DFT results

| Compound | Space group | Functional | Result |
|---|---|---|---|
| LiMnPO4 | #63 | DFT-PBE | calculated smallest direct gap 2.27 eV |
| Tl2TeBr6 | P4/mnc | DFT-r2SCAN | mass density 5.52 g/cm3; energy relative to competing phases 7 meV/atom; cohesive energy (E_coh) 2.30 eV per atom |
| Ba4FeO5 | Pmmm | r²SCAN+U+rVV10 | net magnetic moment μ 0.00 μB/atom |
| ThNiAl3 | #107 | DFT-r2SCAN | compression modulus 111 GPa |